{"compound": "BaTi5O11", "space_group": "P2_1/c, No. 14", "method": "r2SCAN+rVV10", "formation energy [eV/atom]": -3.4}
{"compound": "LaRhGe", "space_group": "I4_1md, No. 109", "system": "spin-unpolarized", "method": "r²SCAN", "formation energy [eV/atom]": -1.0}